Compound  Symmetry  System  Functional  Remark  Result
electron-impact dissociative attachment of SiFClBr2 gas forming SiFClBr and Br⁻  -  -  r²SCAN-D4//ωB97X-D3(BJ)  not checked against measurements  thermochemical threshold at 0 K 0.56 eV
D023 Al3Zr  I4/mmm  r2SCAN structure  HSE06  -  ⟨v_F⟩ 8.67 ×10⁵ m/s
isolated neutral Nb–Ba atom pair  -  lowest electronic state found, positive if the Ba end is positive  scalar-relativistic r²SCAN  -  dipole moment function μ(R) at R = 1.4 Å 0.65 D; dipole moment function μ(R) at R = 1.5 Å 0.84 D; dipole moment function μ(R) at R = 1.6 Å 0.72 D; dipole moment function μ(R) at R = 1.8 Å 1.22 D; dipole moment function μ(R) at R = 2 Å 1.98 D; dipole moment function μ(R) at R = 2.2 Å 4.91 D
the gas-phase reaction CH3CH2OH + SiH(NH2)3 → H2 + Si(NH2)3(OCH2CH3)  -  second reactant: a molecular model of a hydride on nitride; surface modeled: silicon nitride  transition-state theory with Eckart tunneling on r²SCAN-D4//ωB97X-D3(BJ)  not checked against measurements  log₁₀[k_∞(100 °C)/(cm³ molec⁻¹ s⁻¹)] -27.9; log₁₀[k_∞(200 °C)/(cm³ molec⁻¹ s⁻¹)] -25.3; log₁₀[k_∞(300 °C)/(cm³ molec⁻¹ s⁻¹)] -23.6; log₁₀[k_∞(400 °C)/(cm³ molec⁻¹ s⁻¹)] -22.3
gaseous Si(iPr)F3  -  name: trifluoro(isopropyl)silane  PBE0-D3(BJ)//ωB97X-D3(BJ)  not checked against measurements  vertical IP 11.14 eV; AIE 10.06 eV
gas-phase reaction Ga(triaz)3 → Ga(triaz)2 + triaz  -  triaz: 1,3-diisopropyltriazenido  r²SCAN-D4//PBE0-D3(BJ)  not checked against measurements  bond dissociation enthalpy at 298 K 320.1 kJ/mol
dissociation of gaseous SnF2(NH2)2 into SnF2(NH2) and NH2  -  -  ωB97M-V//ωB97X-D3(BJ)  not checked against measurements  bond dissociation energy at 0 K 3.09 eV
gaseous Ni(NMe2)  -  name: (dimethylamido)nickel  ωB97M-V without VV10//ωB97X-D3(BJ)  -  net dipole moment 2.26 D
low-cristobalite SiO2(101) with 4.9 single silanol groups per square nanometre  -  reaction O-AlMeCl* + H2O → O-AlCl(OH)* + CH4 (co-reactant's ligand exchange; following O-H* + AlMe2Cl → O-AlMeCl* + CH4; the grafted Al is bonded to one O and one OH of the surface), 1.63 nm² cell  ωB97M-V//r²SCAN+rVV10 with a CCSD(T) cluster correction  r2SCAN+rVV10 missed its lab check on barriers  transition-state energy relative to the adsorbed state 1.36 eV; saddle-point energy relative to the separated reactants 0.33 eV; energy barrier of the reverse surface reaction, from adsorbed products 1.96 eV
amorphous 1:3:6 indium-gallium-zinc oxide  -  O atom (neighbours Ga at 1.83 Å (which has 4 O), Zn at 1.89 Å (4 O), Zn at 1.95 Å (4 O)), defect-free, quenched sample 2, 1 eV broadening, energy scale calibrated to ZnO's measured peak  LAK with a full core hole on r²SCAN geometries  not checked against measurements; a learned potential made the glass  O K-edge absorption cross section at the 1st of 3 peaks 0.89 Mb; O K-edge XAS peak cross-section (peak 2 of 3) 0.98 Mb; maximum cross-section of the 3rd of 3 peaks in the O K-edge absorption spectrum 0.45 Mb
wurtzite AlN with Mg on 4.17% of the cation sites and Zr on 4.17% of the cation sites  -  stress-free, one quasi-random Al44Mg2Zr2N48 cell  r²SCAN  not checked against measurements  a 3.141 Å; cell parameter c 5.000 Å
bulk solid MnCl2  R-3m  etch reaction MnCl2(s) + Hhfac(g) → MnCl(hfac)(g) + HCl(g)  RPBE//r²SCAN+rVV10  only r2SCAN+rVV10 has a lab check's verdict  ΔE_rxn per atom removed (overall reaction) 0.89 eV
bixbyite In2O3  -  Fe_In, charge +2, spin 3/2, on the In site with 6 O at a mean 2.18 Å, about S6 symmetry, nucleus: In with 6 O at 2.13 to 2.23 Å, 6.35 Å from the atom with the most spin, mean of 6 alike  PBEsol on HSE06 geometries  the isotropic part lacks core polarization  Fermi contact hyperfine parameter a of ¹¹⁵In -0.30 MHz; b(¹¹⁵In) (A∥ = a + 2b) 0.08 MHz
wz-Zn0.67Mg0.33O with a cation-site Sr concentration of 4.17%  -  stress-free, one quasi-random Zn30Mg16Sr2O48 cell, single domain  r²SCAN+rVV10  not checked against measurements  piezoelectric constant e33 1.51 C/m²; piezoelectric constant e31 -0.65 C/m²; piezoelectric constant e15 -0.48 C/m²; e31,f piezoelectric coefficient of a substrate-clamped film -1.54 C/m²
the gas-phase dissociative ionization e⁻ + ZrOBr → ZrBr + O⁺ + 2 e⁻  -  -  CCSD(T)//ωB97X-D3(BJ)  not checked against measurements; a large triples correction; a ground state's spin is unsure  thermochemical threshold at 0 K 21.58 eV
gaseous Rh(NMe2)3  -  name: tris(dimethylamido)rhodium  ωB97M-V without VV10//ωB97X-D3(BJ)  not checked against measurements  average static electronic dipole polarizability 23.9 Å^3